{"formula": "amorphous In-Ga mixed oxide with a molar In-to-Ga ratio of 2:1", "case": "In atom (bonded to 6 O; 3.05 Å from the defect) at interstitial H (charge +1; as a hydroxyl; nearest metals Ga at 2.4 Å, In at 2.6 Å, Ga at 2.8 Å, Ga at 2.9 Å and In at 3.0 Å)", "xc": "r²SCAN", "remark": "not checked against measurements; a learned potential made the glass; without the cell's charged background, about 0.2 eV higher per unit of positive charge; with the core hole its sign may differ", "In 1s XPS binding energy shift (initial-state approximation) referenced to the mean of all In sites in the defect-free film [eV]": 0.02, "In 1s BE shift (initial state only, same atom, defective minus pristine) [eV]": 0.14}